Simulation summary

Q: What does r2SCAN give for TaSrAsO$_{6}$ (P$\bar{6}$c2)?
A: The theoretical density is 5.98 g/cc, the decomposition energy ΔE$_{d}$ (compound minus competing phases) is 72 meV atom⁻¹ and the atomisation energy per atom is 5.84 eV per atom.